Calculated properties

Within BLYP, Ga$_2$Cd$_2$AuAgTe$_6$ (P1) is found to have an excess enthalpy over a mechanical mixture of Cm AgCdGaTe$_3$ and Cm AuCdGaTe$_3$ of 0.226 meV atom⁻¹.